{"compound": "NiSi2", "space_group": "Fm-3m", "system": "+1.5% biaxial strain in the (001) plane", "method": "DFT-r2SCAN", "density of states within about 0.2 eV of the Fermi level [states/eV per atom]": 0.273, "mean Fermi velocity [10⁵ m/s]": 6.706, "energy relative to the unstrained cell [meV/atom]": 2.587, "mean in-plane stress, positive in tension [GPa]": 1.946}
{"compound": "rock-salt LaSb", "space_group": "Fm-3m", "method": "DFT-PBE", "density of states within about 0.2 eV of the Fermi level [states/eV per atom]": 0.132}
{"compound": "TiSnSe4", "space_group": "P2/m, monoclinic", "system": "-1% biaxial strain in the (100) plane", "method": "DFT (LDA)", "density of states within about 0.2 eV of the Fermi level [states/eV per atom]": 0.293, "energy relative to the unstrained cell [meV/atom]": 1.328, "mean in-plane stress, positive in tension [GPa]": -0.964}
{"compound": "La3Ag", "space_group": "P6_3/mmc, hexagonal", "system": "at 2 GPa", "method": "AM05", "density of states within about 0.2 eV of the Fermi level [states/eV per atom]": 1.193}